Calculations on the H + Ru system (two neutral atoms in free space) (lowest-lying state found, measured from the free-atom dissociation limit) with scalar-relativistic LDA (remark: not checked against measurements) yield a pair potential V(r) at r = 0.6 Å of 57.83 eV, a pair potential V(r) at r = 0.7 Å of 31.61 eV, a pair potential V(r) at r = 0.8 Å of 17.00 eV, a pair potential V(r) at r = 0.9 Å of 8.499 eV, a pair potential V(r) at r = 1 Å of 3.392 eV and a pair potential V(r) at r = 1.1 Å of 0.291 eV.
Calculations on the K + Ni system (two neutral atoms in free space) (lowest-lying state found, measured from the free-atom dissociation limit) with scalar-relativistic PBE0 (remark: not checked against measurements) yield a pair potential V(r) at r = 1.8 Å of 1.184 eV, a pair potential V(r) at r = 2 Å of 0.239 eV and a pair potential V(r) at r = 2.2 Å of -0.599 eV.
With scalar-relativistic PBE0, we obtain for the Si + Sb system (two neutral atoms in free space) (lowest-lying state found, measured from the free-atom dissociation limit) (remark: not checked against measurements; the basis may hold a barely bound electron too tightly) a pair potential V(r) at r = 0.4 Å of 2493.1 eV.
With scalar-relativistic CCSD(T), we obtain for the Fe + Nb system (two neutral atoms in free space) (lowest-lying state found, measured from the free-atom dissociation limit) (remark: not checked against measurements) a pair potential V(r) at r = 0.3 Å of 7082.3 eV, a pair potential V(r) at r = 0.35 Å of 4715.8 eV, a pair potential V(r) at r = 0.4 Å of 3285.0 eV, a pair potential V(r) at r = 0.45 Å of 2352.6 eV, a pair potential V(r) at r = 0.5 Å of 1716.8 eV and a pair potential V(r) at r = 0.6 Å of 965.9 eV.